First-principles data

* uncovered (110) face of tantalum, adsorbed product of the step WCl5 → WCl4* + Cl*, surface concentration Γ = 0.81 nm⁻²: r2SCAN on r2SCAN+rVV10 geometries (remark: the product may have lower forms) work function Φ of the adsorbate/substrate system 3.95 eV
* a-InGaZnO (In:Ga:Zn = 1:3:2), O atom (bonded to 1 In and 2 Ga at 1.85 to 2.15 Å), pristine, quenched model 6: LAK on r2SCAN geometries (remark: such values missed their lab check; a learned potential made the glass) ¹⁷O quadrupole coupling constant (C_Q) 4.57 MHz
* Si(100)-(2×1):H with one H bonded to each Si of every dimer, band of the antisymmetric Si-C stretch of CH3 bonded to Si (mixed with the rock of CH3 bonded to Si; one mode per cell) at the reacting site after the step Si-H* + SiMe3Cl → Si-SiMe3* + HCl, 1.2 nm² per periodic cell: PBEsol (remark: not checked against measurements; the product may have lower forms; rough, from few k-points) IR intensity per cell summed over both in-plane directions 13 km/mol
* amorphous SiO2 (OH/Si = 1/6, modeled as Si36O75H6), reaction Si-O + HBr → Si-Br + H-O of one molecule with one Si-O bond, product state for one 1.64 Å Si–O bond chosen for a low-energy transition state, attacked Si bonded to 4 O, leaving O bonded to 2 Si with a bond angle of 125°: r2SCAN+rVV10 (remark: the glass is a bond-switching model) Bader charge on the attacked Si atom 3.14 e, net atomic charge of the leaving O from Bader analysis -1.47 e, atoms-in-molecules (AIM) net charge of the molecule's bromine -0.68 e, partial charge (Bader) on the transferred H 0.66 e